Calculated properties

AlCu$_{2}$Ir (No. 139) by r2SCAN+rVV10 -> N(E) within ~0.2 eV of E$_{F}$ 0.476 states/eV per atom, Fermi velocity averaged over the Fermi surface 5.541 10⁵ m/s